[HSE06 hybrid DFT] monoclinic Ag₂CO₃: formation enthalpy = -0.79 eV/atom [measured: formation enthalpy -505.9 kJ/mol, or -0.8739 eV/atom (298 K)]
[r2SCANh] Ca₃AlAs₃ (Pnma, No. 62): calculated E_g^dir = 1.52 eV, calculated electronic band gap E_g with SOC included = 1.44 eV, crystal density = 3.60 g cm⁻³, E_hull (compound itself excluded from the hull) = -32 meV atom⁻¹
[DFT (PBEsol)] μ-Mo₆Fe₇ (remark: the magnetic order is undecided): maximum magnetic moment on an individual atom = 1.14 Bohr magnetons, saturation magnetisation μ_0M_s = 0.23 T, absolute spin polarisation at the Fermi level = 13 %
[a fit to the RPA's screening (on r2SCAN's bands)] ThTa₂O₇ (C2/m, No. 12): inverse screening radius = 1.42 Å⁻¹
[r2SCAN meta-GGA] Y₃Cu₂Ga₃ (Cmcm, No. 63): net magnetic moment μ = 0.00 μB per atom
[r2SCAN meta-GGA] ScGa₂ (Imma, No. 74): bulk modulus K = 90 GPa
[r2SCAN+rVV10] TcCd₁₁As₂₄ (C222, No. 21), (110) surface: surface formation energy = 0.57 J/m^2
[RPBE] Mn₂₄Ni₅ (C2, No. 5), (001) surface (remark: relaxed again into space group I-43m, with a volume 13% smaller than its try's): N adsorption energy (RPBE) = -1.11 eV